According to HSE06, Mg3Ni3PtO8 (No. 166) has an electronic part of the relative permittivity (ε_el) of 4.00, a refraction index of 2.00, a birefringence Δn of 0.118, a R (below E_g) of 0.111 and an α_el of 17.9 Å³ per formula unit. At the HSE06 level, ScGaO3 (P63cm) shows an electronic part of the relative permittivity (ε_el) of 3.88, a refraction index of 1.97, a birefringence Δn of 0.010, a R (below E_g) of 0.106 and an α_el of 6.35 Å³ per formula unit. At the HSE06 level, MgZnGe2O6 (No. 15) shows an electronic part of the relative permittivity (ε_el) of 3.28, a refraction index of 1.81, a birefringence Δn of 0.048, a R (below E_g) of 0.083 and an α_el of 11.4 Å³ per formula unit. At the HSE06 level, MgZn2N2 (P-3m1) shows an electronic part of the relative permittivity (ε_el) of 6.33, a refraction index of 2.52, a birefringence Δn of 0.156, a R (below E_g) of 0.186 and an α_el of 8.30 Å³ per formula unit. According to r²SCAN+rVV10 and PBEsol+U, Mn2Ga2S5 (P-3m1) has an electronic part of the relative permittivity (ε_el) of 6.78, an ionic dielectric constant of 5.14, a refraction index of 2.60, a birefringence Δn of 0.087, a R (below E_g) of 0.198 and an α_el of 27.9 Å³ per formula unit. In the lab, KNaCuSi4O10 (P-1) shows a refractive index of 1.574 (litidionite, triclinic, at 589 nm, single value). According to r²SCAN and HSE06, KNaCuSi4O10 (No. 2) has an electronic part of the relative permittivity (ε_el) of 2.44, an ionic dielectric constant of 3.26, a refraction index of 1.56, a birefringence Δn of 0.051, a R (below E_g) of 0.048 and an α_el of 17.7 Å³ per formula unit. According to r²SCAN+U and HSE06, Zn2MnTa2O8 (C2/c) has an electronic part of the relative permittivity (ε_el) of 4.19, an ionic dielectric constant of 13.5, a refraction index of 2.05, a birefringence Δn of 0.063, a R (below E_g) of 0.118 and an α_el of 18.4 Å³ per formula unit. At the r²SCAN and r²SCAN+rVV10 level, Ba5P4 (Cmce) shows an electronic part of the relative permittivity (ε_el) of 8.30, an ionic dielectric constant of 14.2, a refraction index of 2.88, a birefringence Δn of 0.051, a R (below E_g) of 0.235 and an α_el of 49.2 Å³ per formula unit.